r2SCAN predicts that Be$_2$BC (space group P$\bar{3}$m1, #164) has an average volume per atom of 6.6 Å3/atom.

phonons alone in r2SCAN, at 300 K gives LiAu3 (space group P63/mmc) an electron λ$_{mfp}$ (300 K, r2SCAN) of 28.1 nm.